DFT results

compound  space group  method  remark  formation energy [eV per atom]
Ta3NbAl12  Im-3m  OFR2  doubtful: it includes the strain energy of another functional's geometry  -0.2
orthorhombic Ba2CoCuN2  Pmmm  vdW-DF2  doubtful: it includes the strain energy of another functional's geometry  -0.5
tetragonal BaLaTi2N5  P4/mmm  WC  doubtful: it includes the strain energy of another functional's geometry  -1.5
cubic Zr3TiSe8  P-43m  r2SCAN-L  -  -1.1
tetragonal Y2Pd12BiAs  I4/mmm  MS-PBEl  doubtful: it includes the strain energy of another functional's geometry  -0.5
orthorhombic V4WCr3N4  Amm2  WC  doubtful: it includes the strain energy of another functional's geometry  -1.0
hexagonal SrAgPb  P-62m  DFT (PBEsol)  -  -0.4
tetragonal ScSbS  P4/nmm  DFT (LDA)  doubtful: it includes the strain energy of another functional's geometry  -1.2
cubic Cr6WSi  Pm-3  r2SCAN+rVV10  -  0.2
hexagonal ZrAgAl  P-62m  hybrid DFT (HSE06)  -  -0.3
trigonal Rh4NiCu  P3m1  PET-OMat-S (machine-learned potential)  -  0.1
tetragonal Hf5Ir4Pd  P4/mmm  DFT (PBEsol)  -  -0.8
Cs2ScI5  P4/mmm  DFT (PBEsol)  -  -1.6
trigonal AlB7P6As2  P3m1  RPA@r2SCAN  -  -0.3
CdAl4Se7  C2/c  rMS-RPBEl  doubtful: it includes the strain energy of another functional's geometry  -0.7
tetragonal HfPd2In  P4/mmm  SCAN  -  -0.6
rhombohedral Ba2IrAl  R3m  DFT (PBEsol)  -  -0.4
tetragonal YPt2Ge2  I4/mmm  r2SCAN-L  doubtful: it includes the strain energy of another functional's geometry  -0.8
orthorhombic CuPAsN  I212121  hybrid DFT (HSE06)  doubtful: it includes the strain energy of another functional's geometry  0.0
Y3TiN  Pm-3m  SCAN  doubtful: it includes the strain energy of another functional's geometry  -0.7
rhombohedral Sc3Ag3VS8  R-3m  DFT (r2SCAN)  -  -1.3
rhombohedral Sc4PdPt2Ga  R-3m  DFT (r2SCAN)  -  -1.1
orthorhombic C2H6Cl5SeTa  Cmc21  MS1  doubtful: it includes the strain energy of another functional's geometry  -0.7
trigonal Hf2CoCu3Al2  P3m1  hybrid DFT (HSE06)  -  -0.3
rhombohedral Zr2Si5C7  R3m  DFT (r2SCAN)  -  -0.2
trigonal SrCaMgH6  P3m1  RPA@r2SCAN  -  -0.5
orthorhombic C6H2Cl2N2O  P212121  HSE06+D3(BJ)  doubtful: it includes the strain energy of another functional's geometry  0.1
monoclinic Zr3PdSi3  C2/m  DFT (r2SCAN)  -  -1.0
orthorhombic LaPt4In  Cmmm  r2SCAN+rVV10  -  -0.9
Cd3Zn2Te5  I-4m2  DFT (PBEsol)  -  -0.4
Ti2S3Se  Pm  HSE06+D3(BJ)  doubtful: it includes the strain energy of another functional's geometry  -1.5
BaLuAgS2Te  Cmcm  PET-MAD-S 1.6+D3(BJ) (machine-learned potential)  -  -1.7